Within r²SCAN+U, LiCeSnCl₆ (P3̄1c) is found to have a magnetic moment per atom of 0.11 Bohr magnetons per atom.

V₃SCl₇ (Cm) was studied in HSE06, where its calculated band-gap energy equals 2.50 eV.

Na2BaNpCl8 (P2/m) was studied in r²SCAN+U, where its magnetisation μ0M equals 0.094 T.

Within r2SCAN, IrInGa (Pnma) is found to have a mean Bader effective charge QB of Ir of -1.29 e, a mean Bader effective charge QB of In of 0.73 e and a mean Bader effective charge QB of Ga of 0.56 e.

Ni2Ge (Pmmn) was studied in r2SCAN, where its absorption cross section per unit volume of a small sphere in water from 400 to 700 nm equals 19 μm²/μm³ and its absorption cross section per unit volume of a small sphere in water from 700 to 1350 nm equals 4.6 μm²/μm³.

Within r2SCAN, Hf₂ZnC (R3m) is found to have a color coordinate L* of 72, an a* coordinate in CIELAB color space of 8, a b* value of 11 and a C*ab of 13.

NaGd2RuO6 (P21/c) was studied in r²SCAN shifted to the HSE06 gap, where its photon energy at which the direct absorption coefficient reaches 1 μm⁻¹ equals 2.86 eV, its calculated blueshift of the absorption onset from the bandgap equals 0.11 eV, its photon energy at which the direct absorption coefficient reaches 10 μm⁻¹ equals 3.21 eV, its direct-transition absorption coefficient α(589 nm) equals 0.00 per μm and its η_max of an ideal 0.5 μm thick solar cell (direct transitions only) equals 6.0 %.

C₁₀H₁₆ClCuN₄S₂ (C2/c) was studied in r²SCAN+rVV10 shifted to the HSE06 gap, where its long-wavelength refractive index equals 1.76, its optical dielectric constant equals 3.10, its index of refraction at 589 nm equals 1.80, its long-wavelength birefringence equals 0.142, its birefringence Δn at 589 nm equals 0.171 and its Abbe coefficient equals 24.

Within r²SCAN+rVV10, C₂₄H₂₈Cl₄N₄O₄Pt (P1̄) is found to have a dNN(Pt–Cl) of 2.33 Å.

Sc₆Ir₂In (Immm) was studied in r2SCAN, where its width of the hyperbolic region equals 0.00 eV and its mean imaginary dielectric constant ε₂ due to interband transitions at wavelengths of 800 to 2500 nm equals 38.

ZrVO₂Cl₂ (Pmm2) was studied in r²SCAN+U+rVV10, where its average volume per atom equals 18.2 A^3/atom.

Y5Cu2Al (I4/mcm) was studied in r2SCAN, where its elastic constant C11 equals 71.6 GPa, its elastic constant C12 equals 57.4 GPa, its elastic constant C13 equals 46.3 GPa, its elastic constant C33 equals 70.0 GPa, its elastic constant C44 equals 18.9 GPa and its elastic constant C66 equals 17.6 GPa.